Simulation summary

According to LAK on r2SCAN geometries, a Zn atom (neighbours O at 1.83, 1.86 and 1.90 Å; nearest metal Ga at 3.10 Å; 2.39 Å from the defect) at an O vacancy (charge +2; the missing O was bonded to 1 In, 1 Ga and 1 Zn; nearest metals Zn at 2.4 Å, Ga at 2.8 Å, In at 2.9 Å, Ga at 3.1 Å and Ga at 3.2 Å) in amorphous In-Ga-Zn-O (In:Ga:Zn = 1:2:1) (remark: such values missed their lab check; a learned potential made the glass) has a C_Q(⁶⁷Zn) of 60.2 MHz and an electric field gradient asymmetry parameter of 0.26. According to detailed balance with unit sticking on optB88-vdW//rev-vdW-DF2, CH2CHCHCH2(ads) on hex. MoSi2(10-11) (Si-term.) (remark: the same calculation in rev-vdW-DF2 missed its lab check on binding energies) has a base-10 logarithm of the desorption rate constant in s⁻¹ at 200 °C of 2.6, a base-10 logarithm of the desorption rate constant in s⁻¹ at 300 °C of 5.3 and a base-10 logarithm of the desorption rate constant in s⁻¹ at 400 °C of 7.2. At the optB88-vdW//rev-vdW-DF2 level, atomic H on Cp-precovered Ir(211) (1.6 Cp/nm²) (1.82 nm² cell) (remark: the same calculation in rev-vdW-DF2 missed its lab check on clean surfaces; the clean surface's cell may differ in width) shows an adsorption energy penalty vs. the clean surface (positive = weaker binding) of 0.01 eV. According to r2SCAN-D4/SMD//B3LYP-D4, Ge–Ge bond rupture on H₂O attack in aqueous medium (germanium represented by the cluster GeH2(GeH3)–GeH3) (2 further explicit waters, in pure water, direct path with no adduct) (remark: this method missed its lab check; the change with temperature is unreliable; ωB97M-V's barriers for Ge and SiGe are far above those from measured etch rates) has a base-10 logarithm of the per-bond Eyring rate (s⁻¹) in neat water at 80 °C of -13.3 and a base-10 logarithm of the per-bond Eyring rate (s⁻¹) in neat water at 160 °C of -9.9. According to r2SCAN, a Li_Ga-Si_Ga pair in hexagonal GaN (charge 0, Cs symmetry, atom: the defect's Li, with 4 N as neighbours) has a largest eigenvalue of the on-site force-constant matrix (all other atoms held fixed) of 6.44 eV/Å², an intermediate principal value of the onsite force-constant tensor Φii (all other atoms clamped) of 5.80 eV/Å² and a self-force constant along the softest principal axis with the rest of the lattice frozen of 2.65 eV/Å². At the r2SCAN+rVV10 level, a surface Al atom (bonded to 5 O; 2.4 Å below the adsorbate-free surface's top heavy atom) beside intact adsorbed ZrCl4 on bare a-Al2O3 (coverage 0.90 per nm²) (remark: one small patch, and a learned potential made the glass; at best metastable, as a reacted form is lower) shows a smallest bond length d(Al–O) of 1.80 angstrom and a max. Al-O bond distance of 2.01 angstrom. According to LAK on r2SCAN geometries, heavily C-doped InAlP2 (P-4m2) with 3.12% substitution on the In sublattice (3.4×10²⁰ cm⁻³) (ordered alloy, periodic array of neutral dopants, at the undoped r2SCAN lattice, site symmetry m, no spin-orbit coupling) (remark: not checked against measurements; another form is close in energy, and other methods may prefer it) has a computed Ē_IB,maj − E_VBM of the lowest in-gap impurity band of 0.40 eV, a computed E_min(IB, majority spin) − E_VBM for the lowest in-gap impurity band of 0.33 eV, a computed lowest spin-majority gap impurity band, upper edge above the VBM of 0.44 eV, an electron occupancy of the lowest spin-up (majority) impurity band in the gap of 100 %, a share on C of the lowest majority-spin impurity band in the gap of 31 % and a projection onto C's neighbours of the lowest-lying spin-majority in-gap impurity band of 32 %. According to RPBE//rev-vdW-DF2, Al(CH3)3 adsorbed on Al/Co-terminated CoAl(110) precovered with 6.6 CH3 per nm² (0.91 nm² cell) (remark: the same calculation in rev-vdW-DF2 missed its lab check on clean surfaces; an adsorbed state may be short-lived; it may split as it lands; it binds differently on the clean surface) has an adsorption energy penalty vs. the clean surface (positive = weaker binding) of 0.33 eV. According to PBEsol, Ni on Mo's site at the ⟨100⟩ edge dislocation in Mo (space group Im-3m, no. 229) (Burgers vector ⟨100⟩, line along ⟨011⟩, glide plane (011), one defect per 8.9 Å of line) has a nearest-neighbor distance of Ni at the dislocation core of 2.47 angstrom, a Löwdin Q(Ni), core site of 0.43 e, a core-centre distance of the minimum-energy site of 1.8 angstrom and an excess Voronoi volume of the lowest-energy site, evaluated in the undecorated dislocation core of -6.2 %. At the r2SCAN level, vacancy-assisted Zr migration in RuAl (space group Pm-3m, no. 221) (starting from Zr on Ru's site and a vacancy of Ru, whose lowest pair has Zr moved to Al's site) shows a Bader charge on Zr at the saddle point of 1.30 e, a local magnetic moment on Zr in the transition state of 0 μ_B, a V_rel (saddle point) of 13.3 Å³, a shortest Zr-Al interatomic distance at the saddle point of 2.78 angstrom and a shortest Zr-Ru interatomic distance at the saddle point of 2.81 angstrom. At the RPBE on rescaled rev-vdW-DF2 geometries level, substitutional Br on a top-layer Ti site of the Si/Ti-terminated C54 TiSi2(131) surface (axes a < b < c, Br relaxes off the site) (remark: the same calculation in rev-vdW-DF2 missed its lab check on pure metals; metastable, as the impurity lies lower away from the site) shows an incorporation energy of Br in place of Ti (Br supplied by gaseous HBr minus ½ H2, displaced atom going to crystalline Ti) of 0.74 eV. At the r2SCAN level, a near-interface O vacancy complexed with 2 F atoms at HfO2/GaN(0001) (0.8 Å into the amorphous HfO2 from interface 1, the Ga face, (0001), of GaN against HfO2) (remark: one site in one model; shallow levels aren't counted; includes a wider rearrangement of the stack) shows a stable charge state across the GaN band gap of 0.00 e. At the PBE0-D3(BJ)//ωB97X-D3(BJ) level, the gas-phase ion-pair formation e⁻ + Cr(CO)4(NMe3) → Cr(CO)3(NMe3)⁻ + CO⁺ + e⁻ (remark: not checked against measurements; the double hybrid and the other functionals disagree) shows a thermodynamic threshold energy at 0 K of 14.93 eV. According to r2SCAN, an In atom (with a share of the trapped electrons; neighbours O at 2.09, 2.17 and 2.18 Å; nearest metal In at 2.84 Å; 2.15 Å from the defect) at an O vacancy holding one H (charge -1; as H on metal; the missing O was bonded to 2 In and 2 Zn; nearest metals In at 1.7 Å, Zn at 1.9 Å, In at 2.1 Å, Zn at 2.4 Å and Ga at 3.4 Å) in amorphous InGaZnO4 generated with a cooling rate of 3 K/ps (remark: such values missed their lab check, which had only other elements; a learned potential made the glass; it may ionize in a larger cell; metals trap two of the electrons, and in HSE06 such forms are almost never as stable as charge +1) has an indium-115 quadrupolar coupling C_Q of 321 MHz and an electric field gradient asymmetry parameter of 0.70. According to ωB97M-V/SMD//B3LYP-D4, the second intermediate in the aqueous cleavage of the Sn-O bond of Sn(CH3)(OH)2-OSn(OH)2CH3 (a cluster model of a tin-oxo resist) by two HF (3 further explicit waters, etchant at 1 mol/L, its parts already together, a path on which the metal first binds the new group; at this point: with the bond whole and a new group other than water on the metal) has a Wiberg bond order between the central Sn and the leaving O of 0.42 and a leaving O atom charge (IAO) of -0.83 e. At the r2SCAN+rVV10 on rev-vdW-DF2 geometries level, an ordered monolayer of the carboxylic acid C8H8O2 (R-COOH → RCOO* + ½ H2, R = benzyl) on pristine TiN(100) (3.74 molecules per nm², 1 per cell) (remark: not checked against measurements) shows an energy of reaction per attached molecule starting from the unfunctionalised substrate and the gas (negative if downhill) of -2.91 eV and a surface work function prior to functionalisation of 2.79 eV.